First-principles data

## CsLiTeBr<sub>5</sub>Cl in P1, #1
SevenNet-l3i5+D3(BJ) (machine-learned potential) results
formation enthalpy: -1.2 eV per atom